Simulation summary

| Compound | Symmetry | Method | Remark | ω_max(Γ) [1/cm] |
|---|---|---|---|---|
| tetragonal copper selenophosphate (Cu3PSe4) | I-42m, No. 121 | optPBE-vdW | without LO-TO splitting | 320 |